Computed values

The reaction N-H* + N-SiH2Cl* → (N)2SiH2* + HCl (later ligand exchange; following N-H* + SiH2Cl2 → N-SiH2Cl* + HCl; the grafted Si is bonded to one NH of the surface) on NH2/NH-terminated β-Si3N4(0001) (6.0 NH2 nm⁻², 6.0 NH nm⁻²) (1.50 nm² simulation cell) was studied in r²SCAN+rVV10 (remark: this method missed its lab check on barriers; may be largely strain; other bonds change too), where its energy barrier of the reverse surface reaction, from adsorbed products equals 0.87 eV and its overall activation energy, largest rise from any state to a later one, with desorption included equals 1.93 eV. The reaction Ge2H6(g) → GeH3* + GeH3* (dissociative adsorption; GeH3 goes to the Sn atom and GeH3 to the Ge atom) at the two atoms of one dimer (bare Ge and bare Sn) on otherwise hydrogen-covered germanium (001)-(2×1) surface (2.56 nm² simulation cell) was studied in HSE06-D3(BJ)//r²SCAN+rVV10 with a ωB97M-V cluster correction (remark: r2SCAN+rVV10 missed its lab check on barriers; a lower path may exist; other bonds change too; the product isn't quite the equation's), where its activation energy of the reverse reaction equals 1.32 eV. Within RPBE//r²SCAN+rVV10, the etch step (*O)(*Si)(*SiCl)SiCl + Cl2(g) → (*O)(*Si)SiCl2 + *SiCl2 (Cl2 breaking the Si-Si dimer bond; O inserted in one of its back bonds) on Si(100)-(2×1), with one Cl on each dimer atom (1.18 nm² cell) (remark: r2SCAN+rVV10 missed its lab check on barriers; a lower path may exist; the molecule's second half may instead land elsewhere or escape) is found to have a reverse barrier height of 1.96 eV. host O atom near the interface of a-HfO2 on a-In2O3 (1.6 Å into the amorphous In2O3 from interface 2, total charge +1, reaction: O-H → H on another O, sought towards the channel's middle) was studied in HSE06 hybrid DFT (remark: one path at one site in one model; not checked against measurements), where its reverse reaction barrier equals 0.57 eV. The reaction AsH3(g) → AsH2* + H* (dissociative adsorption) at the two atoms of one dimer (bare As and bare As) on clean GaAs(001)-c(4×4)β surface (central dimer of the block, 1.28 nm² surface cell) was studied in rev-vdW-DF2//r²SCAN+rVV10 (remark: r2SCAN+rVV10 missed its lab check on barriers; other bonds change too), where its activation energy of the reverse reaction equals 0.41 eV. near-interface Ge dangling bond (back bonds: 2 Ge, 1 O) in GeO2 on Ge(001) (0.9 Å into the Ge from interface 1, total charge 0, reaction: Ge-H + H2O → Ge-OH + H2) was studied in RPBE (remark: one path at one site in one model; an end point may not be fully relaxed; more than one step, with one saddle converged; the products have a lower arrangement; not checked against measurements), where its reverse reaction barrier equals 0.44 eV. Within r2SCAN meta-GGA, a Ga dangling bond (backed by two As and one O) near the interface of Al2O3 on cation-terminated In0.5Ga0.5As(001) (0.5 Å into the In0.5Ga0.5As from interface 2, the lower cation-terminated (001) face of In0.5Ga0.5As against Al2O3, total charge 0, reaction: Ga• + H2 → Ga-H + H) (remark: one path at one site in one model; the released atom ends up bonded, not free; the end is hardly a minimum; not checked against measurements) is found to have a reverse reaction barrier of 0.02 eV. Within HSE06 hybrid DFT, a C dangling bond (backed by three Si, a C adatom over a second-layer C) near the interface of nitrided SiO2 on the polar faces of 4H-SiC (0.5 Å into the amorphous SiO2 from interface 1, the Si face, (0001), of 4H-SiC against nitrided SiO2, total charge +1, reaction: C-H + H on an anion → bare C + H2) (remark: one path at one site in one model; the bonds that change differ from those named; an end point may not be fully relaxed; more than one step, with one saddle converged; this method missed its lab check) is found to have a reverse reaction barrier of 0.94 eV. The etch step (*CH2)(*O)2SiF + H(g) → (*O)2SiF• + *CH3 (H• breaking the Si-C back bond, from the C side; CH2 in place of one of the site's O neighbours) on OH-terminated α-cristobalite SiO2(101) (4.9 single silanols/nm²) (in-plane supercell area: 1.63 nm2) was studied in ωB97M-V//r²SCAN+rVV10 (remark: r2SCAN+rVV10 missed its lab check on barriers; semilocal DFT tends to lower or remove radicals' barriers; the product probably lies well above its usual form), where its activation energy of the reverse reaction equals 1.25 eV. The etch step *Ga + *OH + HF(g) + HF(g) → *Ga-F + HF(g) + H2O(g) (HF turning OH into H2O, with a second HF as the proton's relay, with its F going to Ga) on amorphous InGaZnO4 with 6.9 OH per nm² (1.16 nm² cell) was studied in HSE06-D3(BJ)//r²SCAN+rVV10 (remark: not checked against measurements; a barrierless path may exist; a higher saddle may lie on the way; one patch of a glass that a learned potential made; the product is barely a minimum; the saddle covers only a later part of the step; the saddle covers only part of the step; the surface is metastable, as it has a lower form), where its transition-state energy relative to the adsorbed products equals 0.02 eV. Within r2SCAN meta-GGA, near-interface V_N, Si3N4 on the polar faces of GaN (6.0 Å into the GaN from interface 2, the N face, (000-1), of GaN against Si3N4, total charge +2, reaction: H in the N vacancy → the vacancy + H on a nearby anion) (remark: one path at one site in one model; the products have a lower arrangement; not checked against measurements) is found to have a reverse reaction barrier of 1.16 eV and a total-energy change from initial to final state of 1.12 eV. Within RPBE//r²SCAN+rVV10, the reaction O-H* + HfCl4 → O-HfCl3* + HCl (first ligand exchange) on hydroxylated cubic bixbyite Y2O3(111) with 3.1 bridging OH groups per nm² (1.94 nm² simulation cell) (remark: r2SCAN+rVV10 missed its lab check on barriers; a barrierless path may exist; a lower path may exist; other bonds change too; the saddle may be that of another motion) is found to have an energy barrier of the reverse surface reaction, from adsorbed products of 0.06 eV and an overall activation energy, largest rise from any state to a later one, with desorption included of 1.33 eV. an O vacancy near the interface of amorphous HfO2 on amorphous InGaZnO4 (6.3 Å into the amorphous InGaZnO4 from interface 1, total charge +2, reaction: H in the O vacancy + H on a nearby anion → the vacancy + H2) was studied in r2SCAN meta-GGA (remark: one path at one site in one model; the end was held apart, and is no minimum; the H2 is bound to the site; a doubtful saddle; no saddle lies above both ends; not checked against measurements), where its reverse reaction barrier equals 0.00 eV. oxygen vacancy near the Al2O3/GaN(0001) interface (1.1 Å into the amorphous Al2O3 from interface 2, the N face, (000-1), of GaN against Al2O3, total charge 0, reaction: among the atoms of the O vacancy + H2, a step that breaks O-Al, Al-O, Al-Al, Al-H and O-H and forms Al-O, Al-H, Al-H, Al-O, Al-H, Al-O and Al-H) was studied in r2SCAN meta-GGA (remark: one path at one site in one model; a more direct path may be much lower; not checked against measurements), where its reverse reaction barrier equals 2.37 eV. Within r2SCAN meta-GGA, an As dangling bond (backed by two Ga) near the interface of Al2O3 on As-terminated GaAs(001) (0.7 Å into the GaAs from interface 1, the upper As-terminated (001) face of GaAs against Al2O3, total charge +1, reaction: As-H + H in a bond of the channel → bare As + H2) (remark: one path at one site in one model; the bonds that change differ from those named; an end point may not be fully relaxed; a higher saddle may be missing; more than one step, with one saddle converged; not checked against measurements) is found to have a reverse reaction barrier of 1.47 eV. silicon dangling bond with two N neighbors and one O neighbor, near the interface between Si(001) and Si2N2O (3.5 Å into the amorphous Si2N2O from interface 1, total charge 0, reaction: Si• + HCl → Si-Cl + H) was studied in HSE06 hybrid DFT (remark: one path at one site in one model; an end point may not be fully relaxed; more than one step, with one saddle converged; the products have a lower arrangement; not checked against measurements), where its reverse reaction barrier equals 0.17 eV. near-interface Si dangling bond (back bonds: 2 Si, 1 O) in SiO2 on Si(001) (1.2 Å into the Si from interface 1, total charge 0, reaction: Si• + H2S → Si-SH + H) was studied in HISS (remark: one path at one site in one model; the bonds that change differ from those named; the released atom ends up bonded, not free; not checked against measurements), where its reverse reaction barrier equals 1.29 eV. Within r2SCAN meta-GGA, V_O near the a-SiO2/a-InGaZnO4 interface (3.1 Å into the amorphous InGaZnO4 from interface 2, total charge 0, reaction: the O vacancy + H2 → 2 H on its cations) (remark: one path at one site in one model; an end point may not be fully relaxed; more than one step, with one saddle converged; the path dips below its end; not checked against measurements) is found to have a reverse reaction barrier of 1.03 eV. host O atom near the interface of a-HfO2 on a-InGaZn4O7 (5.4 Å into the amorphous HfO2 from interface 1, total charge +1, reaction: O-H → H on another O, sought towards the channel's middle) was studied in r2SCAN meta-GGA (remark: one path at one site in one model; not checked against measurements), where its reverse reaction barrier equals 0.72 eV. Within r²SCAN+rVV10, the reaction Si2H6(g) → SiH3* + SiH3* (dissociative adsorption; SiH3 goes to the C atom and SiH3 to the Si atom) at an atom of a step's edge and a top atom bonded to it (bare Si and bare C) on otherwise H-passivated 4H-SiC(000-1) surface with bilayer-high steps (2.62 nm² simulation cell) (remark: this method missed its lab check on barriers; other bonds change too; the product isn't quite the equation's) is found to have an activation energy of the reverse reaction of 0.94 eV. Within r²SCAN+rVV10, a Ge dangling bond with three Ge back-bonds in the near-interface region of Ge(001) covered by Al2O3 (0.7 Å into the Ge from interface 1, the upper (001) face of Ge against Al2O3, total charge 0, reaction: among the atoms of Ge• + HF, a step that breaks Ge-Ge and O-H and forms Ge-H and Ge-O) (remark: one path at one site in one model; a more direct path may be much lower; the end is hardly a minimum; not checked against measurements) is found to have a reverse reaction barrier of 0.03 eV. a Si dangling bond with three Si back-bonds in the near-interface region of Si(001) covered by HfSiO4 (0.6 Å into the Si from interface 1, the upper (001) face of Si against HfSiO4, total charge 0, reaction: Si• + H2O → Si-OH + H) was studied in r²SCAN+rVV10 (remark: one path at one site in one model; the released atom ends up bonded, not free; an end point may not be fully relaxed; more than one step, with one saddle converged; the path dips below its end; the products have a lower arrangement; not checked against measurements), where its reverse reaction barrier equals 0.59 eV. host O atom near the interface of a-HfO2 on a-In3GaZn2O8 (1.6 Å into the amorphous In3GaZn2O8 from interface 2, total charge +1, reaction: O-H → H on another O, sought towards the channel's middle) was studied in HSE06 hybrid DFT (remark: one path at one site in one model; a doubtful saddle; no saddle lies above both ends; the products have a lower arrangement; not checked against measurements), where its reverse reaction barrier equals 0.00 eV. Within r2SCAN meta-GGA, a near-interface Ga dangling bond backed by three N, Al2SiO5 on GaN(0001) (0.9 Å into the GaN from interface 1, the Ga face, (0001), of GaN against Al2SiO5, total charge 0, reaction: Ga• + HF → Ga-F + H) (remark: one path at one site in one model; not checked against measurements) is found to have a reverse reaction barrier of 0.67 eV.